According to r2SCAN, ZnPt6Co [#123] has a log moment slope with log volume of 0.40 and a hydrostatic bulk modulus of 241 GPa. According to r²SCAN+U+rVV10, Fe2ZnCsCl8 [#12] has a field gradient Vzz (Cs) of -7.15 ×10²¹ V/m², a field gradient's asymmetry (Cs) of 0.76, a quadrupole coupling size (Cs) of 0.593 MHz, a highest NQR line (Cs) of 0.119 MHz, a field gradient Vzz (Zn) of -1.78 ×10²¹ V/m² and a field gradient's asymmetry (Zn) of 0.40. According to r²SCAN+U, PuAcLi2F8 [#82] has a site moments (Pu) of 4.47 μB. At the r²SCAN with spin–orbit coupling level, Ir9CoCr2 [#123] shows a magnetic anisotropy constant of -6.70 MJ/m³ and a magnetic anisotropy energy of -2.3 meV per magnetic atom.